According to DFT (r2SCAN), Sn₃WO₆(001) surface (space group #15) has a surface energy of 0.14 J/m².
At the DFT (r2SCAN) level, CsBaBiUO₇(010) surface (space group #74) shows a surface energy of 0.88 J/m².
At the DFT (r2SCAN) level, Zr₉S(113) surface (space group #70) shows a surface energy of 1.46 J/m².
At the DFT (PBEsol) level, the (101) surface of CaCu2Al (space group Pna21) shows a surface energy of 1.22 J/m².
According to DFT (r2SCAN), Ta₂N(211) surface (space group #136) has a surface energy of 2.53 J/m².
According to r2SCAN+U, Bi₂MnTiO₆(011̄5) surface (space group #146) has a surface energy of 0.81 J/m².
According to r2SCAN+rVV10, Sr₈Sb₄SeS(211) surface (space group #82) (remark: perhaps lowered by a distortion) has a surface energy of 0.70 J/m².
According to r2SCAN+rVV10, Rb₂BrCl₅(120) surface (space group #31) has a surface energy of 0.22 J/m².